DFT results

With ensemble Monte Carlo (on r2SCAN's valleys corrected by HSE06), we obtain for Mg7SiN6 (Ibam) an average electron transit velocity for the first 50 nm traveled in a 100 kV/cm field at 600 K of 0.79 10⁷ cm/s and a 600 K electron drift velocity under an applied field of 100 kV/cm of 0.83 10⁷ cm/s.